DFT results

O$_6$Pb$_2$SnTi (Amm2, No. 38) by r²SCAN -> hole eff. mass (directional harmonic avg.) 0.600 m_e
PbTe (Cmcm, No. 63) by DFT-LDA (remark: doubtful) -> hole eff. mass (directional harmonic avg.) 0.121 m_e; vs expt.: PbTe (rock salt, Fm-3m): hole mass 0.2 m_e
In$_2$P$_2$Sr (P6$_3$/mmc, No. 194), +3% uniaxial strain along [0001], other dimensions held by GGA-PBEsol -> hole eff. mass (directional harmonic avg.) 0.080 m_e, ΔE vs. the undeformed cell 7.257 meV atom⁻¹, uniaxial normal stress (compression negative) 3.004 GPa
Al$_2$AsP (R3m, No. 160) by DFT-LDA -> hole eff. mass (directional harmonic avg.) 0.274 m_e
GaLiO$_2$ (Pna2$_1$, No. 33) by mBJ -> hole eff. mass (directional harmonic avg.) 1.671 m_e
CsI$_6$Pb$_2$Rb (P4/mmm, No. 123) by GGA-PBE -> hole eff. mass (directional harmonic avg.) 0.111 m_e
LaNbO$_8$Si$_2$ (I$\bar{4}$m2, No. 119) by GGA-PBE (remark: doubtful) -> hole eff. mass (directional harmonic avg.) 1.394 m_e
CsKSnCl6 (F-43m), -2.4% uniaxial strain along [001], other dimensions held by rev-vdW-DF2 (remark: doubtful) -> hole eff. mass (directional harmonic avg.) 1.417 m_e
MgO$_4$Zn$_3$ (P3m1, No. 156), +0.8% uniaxial strain along [1-100] by DFT-LDA -> hole eff. mass (directional harmonic avg.) 0.656 m_e, ΔE vs. the undeformed cell 0.265 meV atom⁻¹, uniaxial normal stress (compression negative) 1.016 GPa
Bi$_2$S$_3$, 2D sheet, +6% uniaxial strain along a shortest lattice vector by DFT-LDA (remark: doubtful) -> hole eff. mass (directional harmonic avg.) 0.580 m_e
GaIn$_2$O$_6$Sc (P$\bar{6}$m2, No. 187) by r²SCAN (remark: doubtful) -> hole eff. mass (directional harmonic avg.) 1.767 m_e
O$_4$SiSn (C222$_1$, No. 20) by revPBE+D3(BJ) -> hole eff. mass (directional harmonic avg.) 3.710 m_e
BrF$_3$ (Cmc2$_1$, No. 36), +3% uniaxial strain along [001], other dimensions held by r²SCAN -> hole eff. mass (directional harmonic avg.) 1.964 m_e
HfS$_8$Sn$_2$Zr (P3m1, No. 156), +1.6% biaxial strain in the (0001) plane, other dimensions held by PBE+D3(BJ) -> hole eff. mass (directional harmonic avg.) 0.870 m_e
BiCa$_2$O$_6$Ta (I4/m, No. 87) by optB88-vdW -> hole eff. mass (directional harmonic avg.) 0.539 m_e
BiKO$_2$ (R$\bar{3}$m, No. 166) by GGA-PBEsol -> hole eff. mass (directional harmonic avg.) 2.067 m_e
MgSn5O6 (P4mm), -0.75% biaxial strain in the (001) plane by r²SCAN+D3(BJ) (remark: doubtful) -> hole eff. mass (directional harmonic avg.) 1.087 m_e
AgCl$_2$Na (P$\bar{3}$m1, No. 164) by r²SCAN (remark: doubtful) -> hole eff. mass (directional harmonic avg.) 1.531 m_e
HfO$_6$Zr$_2$ (C2, No. 5) by GGA-PBE (remark: doubtful) -> hole eff. mass (directional harmonic avg.) 2.165 m_e
Ta2O5 (Cmmm), +1% biaxial strain in the (001) plane, other dimensions held by rev-vdW-DF2 -> hole eff. mass (directional harmonic avg.) 2.076 m_e, ΔE vs. the undeformed cell 4.840 meV atom⁻¹, mean biaxial stress (tension positive) 5.504 GPa
SnMgGe2N4 (Cm), -1.2% biaxial strain in the (001) plane by GGA-PBEsol -> hole eff. mass (directional harmonic avg.) 0.784 m_e, ΔE vs. the undeformed cell 2.754 meV atom⁻¹, mean biaxial stress (tension positive) -2.632 GPa
S$_4$SeZn$_5$ (R3m, No. 160), -2.25% uniaxial strain along [11-20], other dimensions held by PBE+D3(BJ) -> hole eff. mass (directional harmonic avg.) 0.413 m_e
LaYO3 (P3m1), +2% uniaxial strain along [0001] by GGA-PBEsol (remark: doubtful) -> hole eff. mass (directional harmonic avg.) 1.711 m_e
Ca$_2$NbO$_6$Sc (P4/mmm, No. 123) by GGA-PBEsol (remark: doubtful) -> hole eff. mass (directional harmonic avg.) 0.720 m_e
Al$_2$O$_6$PbTi (P4/mmm, No. 123) by DFT-LDA (remark: doubtful) -> hole eff. mass (directional harmonic avg.) 0.391 m_e
MgPbSeTe (R3m, No. 160) by AM05 -> hole eff. mass (directional harmonic avg.) 0.279 m_e
C$_3$Ge$_2$Sn (P3m1, No. 156) by r²SCAN (remark: doubtful: the gap is so narrow that the bands may be inverted) -> hole eff. mass (directional harmonic avg.) 0.243 m_e
K$_2$NbO$_6$Ta (P4/mmm, No. 123) by GGA-PBEsol (remark: doubtful) -> hole eff. mass (directional harmonic avg.) 1.448 m_e
In2GaAlS6 (P-6m2), at 3 GPa by GGA-PBEsol -> hole eff. mass (directional harmonic avg.) 0.807 m_e
BeCd$_2$MgTe$_4$ (Cm, No. 8) by GLLB-SC -> hole eff. mass (directional harmonic avg.) 0.320 m_e
Mg$_3$SSe$_2$ (I$\bar{4}$m2, No. 119) by PW91 (remark: doubtful) -> hole eff. mass (directional harmonic avg.) 0.612 m_e
O$_6$Sn$_2$TiZr (R3m, No. 160) by r²SCAN -> hole eff. mass (directional harmonic avg.) 0.755 m_e, ΔE relative to Pmm2 -20.17 meV atom⁻¹